Compound  Symmetry  Case  Theory  Remark  Defect formation enthalpy ΔH_f [eV]
TiPbO4  I41md  neutral missing Ti atom, supercell size: 24 atoms, reference: pure elements  r2SCAN+rVV10  doubtful: the cell's symmetry or starting geometry may have kept it from a lower structure  16.57
Mo3Cr  Pm-3n  neutral Mo antisite on the Cr site, in the molybdenum-rich limit, using a cell of 32 atoms  HSE06  doubtful: it includes the strain energy of another functional's geometry  0.55
RbYIn2I6  R3  neutral In vacancy (site 2 of 2), 30-atom cell, from the pure elements  LDA  doubtful: it includes the strain energy of another functional's geometry  1.11
Y4InSnC2  P-6m2  neutral native In interstitial, supercell size: 32 atoms, reference: pure elements  PBEsol  doubtful: a reported test of magnetic order or of stability may not show what is said of it  -0.69
SrCaGa4O8  Imm2  neutral native Sr interstitial, supercell size: 28 atoms, reference: pure elements  r2SCAN+rVV10  doubtful: it includes the strain energy of another functional's geometry  -0.90
ScTiAl6  P4/mmm  neutral missing Ti atom, supercell size: 64 atoms, reference: pure elements  vdW-DF  doubtful: it includes the strain energy of another functional's geometry  0.92
Zr3AlS  Cmcm  neutral S antisite on the Al site, supercell size: 30 atoms, reference: pure elements  HSE06  doubtful: it includes the strain energy of another functional's geometry  -1.39
Hf3TaC2N2  Cmmm  neutral Ta vacancy, 32-atom cell, from the pure elements  LDA  doubtful: it includes the strain energy of another functional's geometry  3.32
InGa3P2As2  R3m  neutral As antisite on the P site (site 3 of 4), supercell size: 48 atoms, reference: pure elements  HSE06  doubtful: it includes the strain energy of another functional's geometry  -0.01
Ti2Ru2NiAl  P3m1  neutral missing Ru atom (next to 2 Al, 3 Ni, 3 Ru and 6 Ti), supercell size: 36 atoms, reference: pure elements  PBEsol  -  2.03
PbVO3Cl  Pnma  neutral O vacancy (2-fold site), 48-atom cell, from the pure elements  r2SCAN+rVV10  doubtful: it includes the strain energy of another functional's geometry  2.97
Zr5Si2As  Fmmm  neutral missing As atom, supercell size: 32 atoms, reference: pure elements  PBEsol  -  5.59
TaNb6MoC4  P3m1  neutral Ta antisite on the Mo site, supercell size: 48 atoms, reference: pure elements  PBEsol  -  -0.60
V5Ga3  I-4m2  neutral missing Ga atom (next to 2 Ga and 10 V), in the vanadium-rich limit, using a cell of 32 atoms  HSE06  doubtful: it includes the strain energy of another functional's geometry  2.45
Nb6WAl  Pm-3  neutral Al antisite on the W site, supercell size: 32 atoms, reference: pure elements  OFR2  doubtful: it includes the strain energy of another functional's geometry  -0.97
Ti2Al  P63/mmc  neutral Ti antisite on the Al site, in the aluminum-rich limit, using a cell of 36 atoms  r2SCAN  -  1.95
RuIr6Ga  P4/mmm  neutral missing Ru atom, supercell size: 32 atoms, reference: pure elements  PBEsol  -  2.88
InAlPSb  P3m1  neutral Al interstitial, 36-atom cell, from the pure elements  r2SCAN+SOC  doubtful: it includes the strain energy of another functional's geometry  2.10
In2GaAlN4  Amm2  neutral missing Al atom, supercell size: 32 atoms, reference: pure elements  r2SCAN+D3(BJ)-ATM  doubtful: it includes the strain energy of another functional's geometry  8.84
W4MoS7Se3  Cm  neutral missing W atom (site 2 of 4), supercell size: 30 atoms, reference: pure elements  r2SCAN  doubtful: it includes the strain energy of another functional's geometry  5.62
IrAsTe  P21/c  neutral As antisite on the Te site, supercell size: 24 atoms, reference: pure elements  r2SCAN  -  0.43
ordered Cd0.625Zn0.375S  P3m1  neutral missing Zn atom (site 2 of 3), supercell size: 48 atoms, reference: pure elements  PBEsol  -  4.16
NaMoO2  P-1  neutral Mo antisite on the Na site (site 2 of 2), supercell size: 32 atoms, reference: pure elements  r2SCAN+D3(BJ)  -  7.00
Ca3Cu2Ni2As4  P-3m1  neutral missing Ni atom, supercell size: 33 atoms, reference: pure elements  LDA  doubtful: it includes the strain energy of another functional's geometry  1.23
Li2SnS3  C2/c  neutral Sn vacancy (site 2 of 2), 24-atom cell, from the pure elements  r2SCAN+rVV10  doubtful: it includes the strain energy of another functional's geometry  6.62
VFe14Ir  Cmmm  neutral Fe vacancy (site 3 of 6), 32-atom cell, from the pure elements  PET-OMat-S (machine-learned potential)  -  1.74
Mg2Y3Sc  P4/mmm  neutral Y antisite on the Sc site, supercell size: 54 atoms, reference: pure elements  WC  doubtful: it includes the strain energy of another functional's geometry  -0.13
Ru2CoNi3Al6  P3m1  neutral missing Co atom, supercell size: 48 atoms, reference: pure elements  LDA  doubtful: it includes the strain energy of another functional's geometry  1.49
Zr2Ir2CoNiAl2  P-4m2  neutral Co vacancy, 32-atom cell, from the pure elements  r2SCAN  -  0.47
Mg2ScAu4Al  R-3m  neutral missing Al atom, supercell size: 32 atoms, reference: pure elements  HSE06  doubtful: it includes the strain energy of another functional's geometry  1.43
ordered Hg0.25Zn0.75S  R3m  neutral Zn antisite on the Hg site (site 1 of 2), supercell size: 48 atoms, reference: pure elements  r2SCAN+SOC  doubtful: it includes the strain energy of another functional's geometry  -1.64
ordered In0.75Ga0.25Se  P1  neutral missing Se atom (site 2 of 8), supercell size: 32 atoms, reference: pure elements  HSE06+D3(BJ)  doubtful: it includes the strain energy of another functional's geometry  2.77